| Formula | Symmetry | Method | Result |
|---|---|---|---|
| Nb-Ru-Pt compound Nb6Ru5Pt | #12 | r²SCAN | Nb 4d partial density of states at the Fermi level per eV per Nb atom 0.80; Ru 4d partial density of states at the Fermi level per eV per Ru atom 0.52; Pt 5d partial density of states at the Fermi level per eV per Pt atom 0.23 |
| platinum antimonide (Pt3Sb) | #65 | r²SCAN | Pt 5d partial density of states at the Fermi level per eV per Pt atom 0.60; Sb 5s partial density of states at the Fermi level per eV per Sb atom 0.060; Sb 5p partial density of states at the Fermi level per eV per Sb atom 0.38 |
| Ta2FeRu5B2 | P4/mbm | r²SCAN | Ta 5d partial density of states at the Fermi level per eV per Ta atom 0.43; Fe 3d partial density of states at the Fermi level per eV per Fe atom 0.30; Ru 4d partial density of states at the Fermi level per eV per Ru atom 0.35; B 2p partial density of states at the Fermi level per eV per B atom 0.072 |
| nickel cobalt silicide (Ni2CoSi) | #123 | r²SCAN | Ni 3d partial density of states at the Fermi level per eV per Ni atom 0.28; Co 3d partial density of states at the Fermi level per eV per Co atom 0.58; Si 3p partial density of states at the Fermi level per eV per Si atom 0.049 |
| Y-V-Pd compound YVPd6 | #123 | r²SCAN | Y 4d partial density of states at the Fermi level per eV per Y atom 0.17; V 3d partial density of states at the Fermi level per eV per V atom 1.54; Pd 4d partial density of states at the Fermi level per eV per Pd atom 0.19 |
| Ga1 Ge1 Ir2 Mn2 Ti2 | #115 | r²SCAN | Ti 3d partial density of states at the Fermi level per eV per Ti atom 0.95; Mn 3d partial density of states at the Fermi level per eV per Mn atom 1.04; Ir 5d partial density of states at the Fermi level per eV per Ir atom 0.33; Ga 4s partial density of states at the Fermi level per eV per Ga atom 0.048; Ga 4p partial density of states at the Fermi level per eV per Ga atom 0.092; Ge 4s partial density of states at the Fermi level per eV per Ge atom 0.060 |
| Cu12Al3Ge | P4/mmm | r²SCAN | Cu 3d partial density of states at the Fermi level per eV per Cu atom 0.095; Al 3p partial density of states at the Fermi level per eV per Al atom 0.46; Ge 4s partial density of states at the Fermi level per eV per Ge atom 0.062; Ge 4p partial density of states at the Fermi level per eV per Ge atom 0.50 |
| americium palladium gold silicide (Am2Pd3AuSi4) | #115 | r²SCAN | Am 6d partial density of states at the Fermi level per eV per Am atom 0.54; Am 5f partial density of states at the Fermi level per eV per Am atom 1.05; Pd 4d partial density of states at the Fermi level per eV per Pd atom 0.32; Au 5d partial density of states at the Fermi level per eV per Au atom 0.13; Si 3p partial density of states at the Fermi level per eV per Si atom 0.36 |
| C1 Nb1 P1 V1 | #186 | r²SCAN | Nb 4d partial density of states at the Fermi level per eV per Nb atom 0.44; V 3d partial density of states at the Fermi level per eV per V atom 0.92; C 2p partial density of states at the Fermi level per eV per C atom 0.077; P 3p partial density of states at the Fermi level per eV per P atom 0.11 |
| Ga2 Mn1 Ni1 Pt2 Ti2 | #115 | r²SCAN | Ti 3d partial density of states at the Fermi level per eV per Ti atom 0.96; Mn 3d partial density of states at the Fermi level per eV per Mn atom 0.86; Ni 3d partial density of states at the Fermi level per eV per Ni atom 0.51; Pt 5d partial density of states at the Fermi level per eV per Pt atom 0.31; Ga 4s partial density of states at the Fermi level per eV per Ga atom 0.028; Ga 4p partial density of states at the Fermi level per eV per Ga atom 0.26 |
| cerium nickel silicide (CeNiSi) | #109 | r²SCAN | Ce 5d partial density of states at the Fermi level per eV per Ce atom 0.67; Ce 4f partial density of states at the Fermi level per eV per Ce atom 2.16; Ni 3d partial density of states at the Fermi level per eV per Ni atom 0.47; Si 3p partial density of states at the Fermi level per eV per Si atom 0.43 |
| ordered BaMg0.5Zn2.5 | #1 | r²SCAN | Ba 5d partial density of states at the Fermi level per eV per Ba atom 0.86; Zn 3d partial density of states at the Fermi level per eV per Zn atom 0.006 |
| Mg-Rh-Zn compound Mg4RhZn | #140 | r²SCAN | Rh 4d partial density of states at the Fermi level per eV per Rh atom 0.48; Zn 3d partial density of states at the Fermi level per eV per Zn atom 0.008 |
| Hf-Pt compound Hf7Pt3 | #186 | r²SCAN | Hf 5d partial density of states at the Fermi level per eV per Hf atom 0.99; Pt 5d partial density of states at the Fermi level per eV per Pt atom 0.17 |
| Sc-Mg-Hf compound Sc3MgHf | #11 | r²SCAN | Sc 3d partial density of states at the Fermi level per eV per Sc atom 0.99; Hf 5d partial density of states at the Fermi level per eV per Hf atom 1.06 |
| barium gallium silicide (Ba4GaSi3) | #25 | r²SCAN | Ba 5d partial density of states at the Fermi level per eV per Ba atom 0.40; Ga 4s partial density of states at the Fermi level per eV per Ga atom 0.017; Ga 4p partial density of states at the Fermi level per eV per Ga atom 0.67; Si 3p partial density of states at the Fermi level per eV per Si atom 0.12 |
| Se3 Si1 Y4 | #221 | r²SCAN | Y 4d partial density of states at the Fermi level per eV per Y atom 0.51; Si 3p partial density of states at the Fermi level per eV per Si atom 0.13; Se 4p partial density of states at the Fermi level per eV per Se atom 0.062 |
| niobium palladium antimonide (NbPd9Sb2) | #123 | r²SCAN | Nb 4d partial density of states at the Fermi level per eV per Nb atom 0.93; Pd 4d partial density of states at the Fermi level per eV per Pd atom 0.48; Sb 5s partial density of states at the Fermi level per eV per Sb atom 0.064; Sb 5p partial density of states at the Fermi level per eV per Sb atom 1.08 |
| strontium gold telluride (Sr2AuTe) | #63 | r2SCAN+rVV10 | Sr 4d partial density of states at the Fermi level per eV per Sr atom 0.51; Au 5d partial density of states at the Fermi level per eV per Au atom 0.036; Te 5s partial density of states at the Fermi level per eV per Te atom 0.005; Te 5p partial density of states at the Fermi level per eV per Te atom 0.047 |
| Zr-Ni-Ir compound Zr4Ni3Ir | #25 | r²SCAN | Zr 4d partial density of states at the Fermi level per eV per Zr atom 0.81; Ni 3d partial density of states at the Fermi level per eV per Ni atom 0.26; Ir 5d partial density of states at the Fermi level per eV per Ir atom 0.24 |
| chalcopyrite TlCuSe2 | - | r²SCAN | Tl 6s partial density of states at the Fermi level per eV per Tl atom 0.001; Tl 6p partial density of states at the Fermi level per eV per Tl atom 0.001; Cu 3d partial density of states at the Fermi level per eV per Cu atom 0.038; Se 4p partial density of states at the Fermi level per eV per Se atom 0.030 |
| KCuZrTeS2 | Cmcm | r2SCAN+rVV10 | Cu 3d partial density of states at the Fermi level per eV per Cu atom 0.013; Zr 4d partial density of states at the Fermi level per eV per Zr atom 0.23; Te 5s partial density of states at the Fermi level per eV per Te atom 0.001; Te 5p partial density of states at the Fermi level per eV per Te atom 0.040; S 3p partial density of states at the Fermi level per eV per S atom 0.015 |
| Fe-Co-Rh compound FeCo7Rh2 | #2 | r²SCAN | Fe 3d partial density of states at the Fermi level per eV per Fe atom 0.46; Co 3d partial density of states at the Fermi level per eV per Co atom 0.67; Rh 4d partial density of states at the Fermi level per eV per Rh atom 0.56 |
| Fe-Pd-Pt compound FePd4Pt3 | #59 | r²SCAN | Fe 3d partial density of states at the Fermi level per eV per Fe atom 0.51; Pd 4d partial density of states at the Fermi level per eV per Pd atom 0.66; Pt 5d partial density of states at the Fermi level per eV per Pt atom 0.82 |